First-principles data

| Compound | Symmetry | Functional | Enthalpy of formation [eV per atom] |
|---|---|---|---|
| RbMgLaMoO₆ | F-43m, #216 | vdW-DF-cx | -2.81 |